NaTl-type LiCd (space group Fd-3m) by r2SCAN meta-GGA → E_f -0.26 eV atom⁻¹
Rb2MnSnTe4 (space group Fddd) by r2SCAN+rVV10 → E_f -0.77 eV atom⁻¹
C15H18N4O3 (space group P21, No. 4) by r2SCAN+rVV10 → E_f -0.14 eV atom⁻¹
Ca5Te3O14 (space group Cmce, No. 64) by r2SCAN meta-GGA → E_f -2.27 eV atom⁻¹
Sr2Pt3AgGa4 (space group P-4m2, No. 115) by r2SCAN meta-GGA → E_f -0.80 eV atom⁻¹
ScWMn4 (space group F-43m) by r2SCAN meta-GGA → E_f 0.08 eV atom⁻¹
Li3In(BO3)2 (space group P21/c) by r2SCAN meta-GGA → E_f -2.37 eV atom⁻¹
W5Mo4 (space group I4/mmm, No. 139) by r2SCAN meta-GGA → E_f 0.01 eV atom⁻¹
Ni6In2AlSn3 (space group Pmm2) by r2SCAN meta-GGA → E_f -0.25 eV atom⁻¹
Cs2LaCuCl6 (space group Fm-3m, No. 225) by r2SCAN+rVV10 → E_f -2.19 eV atom⁻¹
LaIrGaN (space group P4/nmm) by r2SCAN meta-GGA → E_f -0.97 eV atom⁻¹
Mn2Ni9Sb (space group P4/mmm) by r2SCAN meta-GGA → E_f -0.16 eV atom⁻¹
MoZn (space group I4/mmm, No. 139) by r2SCAN meta-GGA → E_f 0.04 eV atom⁻¹
C6H20Cl4N4 (space group C2/m) by r2SCAN+rVV10 → E_f -0.42 eV atom⁻¹
Ba3Ag2Te4 (space group C2/m) by r2SCAN+rVV10 → E_f -1.42 eV atom⁻¹
V6Rh12Zn (space group R-3, No. 148) by r2SCAN meta-GGA → E_f -0.36 eV atom⁻¹
Na3Er2TmO6 (space group C2/m, No. 12) by r2SCAN meta-GGA → E_f -3.13 eV atom⁻¹
CsRb2I3 (space group P-3m1, No. 164) by r2SCAN+rVV10 → E_f -1.73 eV atom⁻¹
V4AlSn (space group Cmmm) by r2SCAN meta-GGA → E_f -0.20 eV atom⁻¹
K2Cu4Am4S9 (space group C2/m) by r2SCAN meta-GGA → E_f -1.43 eV atom⁻¹
CuMn4AlSe8 (space group F-43m, No. 216) by r2SCAN meta-GGA → E_f -0.76 eV atom⁻¹
AgIn6Ga3 (space group P21/c, No. 14) by r2SCAN meta-GGA → E_f 0.03 eV atom⁻¹
ScPd3Cu2 (space group Cmmm) by r2SCAN meta-GGA → E_f -0.49 eV atom⁻¹
Fr3Na2F5 (space group I4/mmm, No. 139) by r2SCAN meta-GGA → E_f -2.82 eV atom⁻¹
CuS2BrO8 (space group C2/m, No. 12) by r2SCAN+rVV10 → E_f -0.96 eV atom⁻¹
CePaS3 (space group Pnma) by r2SCAN meta-GGA → E_f -2.16 eV atom⁻¹
Rb2Hg3Cl8 (space group C2/m, No. 12) by r2SCAN+rVV10 → E_f -1.29 eV atom⁻¹
C8H12CaN2O8 (space group P21/c, No. 14) by r2SCAN+rVV10 → E_f -0.84 eV atom⁻¹
Ca2Ni7 (space group R-3m) by r2SCAN meta-GGA → E_f -0.10 eV atom⁻¹
Y3Ga5HfO14 (space group P321, No. 150) by r2SCAN meta-GGA → E_f -2.87 eV atom⁻¹
Ca2EuI6 (space group C2/m, No. 12) by r2SCAN+rVV10 → E_f -1.84 eV atom⁻¹
Cs2CdHfS4 (space group Fddd, No. 70) by r2SCAN+rVV10 → E_f -1.47 eV atom⁻¹